Calculated properties

Mg-doped polar orthorhombic ZrO2 (Pca2₁) with Mg on 3.12% of cation sites and charge-compensating vacancies on 1.56% of O sites, (111) layer under equibiaxial strain of -1%, one Zr31MgO63 special quasi-random cell, domain-wall-free switching with interchange of spacer and polar sublayers by r2SCAN+rVV10 => anion switching displacement relative to the cations (mean) 0.562 angstrom, anion effective charge Z_eff averaged over its displacement -1.97 e
Sc-doped polar orthorhombic HfO2 (Pca2₁) with Sc on 6.25% of cation sites and charge-compensating vacancies on 1.56% of O sites, (001) thin film, in-plane biaxial strain -3%, one Hf30Sc2O63 quasirandom supercell, homogeneous ferroelectric switching along the Pbcm path in which O²⁻ penetrates the cation planes by r2SCAN+rVV10 => anion switching displacement relative to the cations (mean) 0.686 angstrom, anion effective charge Z_eff averaged over its displacement -1.95 e
polar orthorhombic (Pca21) Hf0.5Zr0.5O2 with Lu on 6.25% of the cation sites and Ta on 6.25% of the cation sites, stress-free, one quasi-random Hf14Zr14Lu2Ta2O64 cell, uniform polarization reversal through the tetragonal structure by r2SCAN+rVV10 => anion switching displacement relative to the cations (mean) 0.572 angstrom, anion effective charge Z_eff averaged over its displacement -1.96 e
Mg-doped polar orthorhombic Hf0.5Zr0.5O2 (Pca2₁) with Mg on 3.12% of cation sites and charge-compensating vacancies on 1.56% of O sites, (111) layer under equibiaxial strain of +1%, one Zr16Hf15MgO63 special quasi-random cell, domain-wall-free switching with interchange of spacer and polar sublayers by r2SCAN+rVV10 => anion switching displacement relative to the cations (mean) 0.529 angstrom, anion effective charge Z_eff averaged over its displacement -1.96 e